Task: estimate the r2SCAN result for Mn3Cr(PO4)6 (space group R3).
Answer: calculated minimum direct band gap 0.68 eV

Q: What does HSE06 give for W interstitial migration in ZnS (zinc sulphide) (space group F4̄3m, #216) (zinc-blende, neutral charge state) (remark: The program warned of excitonic_instability at the lowest form or on the highest hop, so an electronic state may not be the lowest; At the highest saddle the closed shell isn't the lowest electronic state; If the spin changes on the way, to 4 unpaired electrons, the barrier in r2SCAN could be as low as 0.61 eV; If the spin changes on the way, to 4 unpaired electrons, the barrier in HSE06 could be as low as 0.64 eV; If the spin changes on the way, to 2 unpaired electrons, the barrier in r2SCAN in the smaller cell could be as low as 0.98 eV)?
A: The energy barrier for three-dimensional migration is 1.50 eV.